First-principles data

r2SCAN+rVV10 predicts that GeSbTe2Cl (space group R3m) has a density ρ of 5.50 g/cc, a formation energy ΔE_cp relative to the most competing phases of 52 meV/atom and an atomisation energy per atom of 2.95 eV/atom.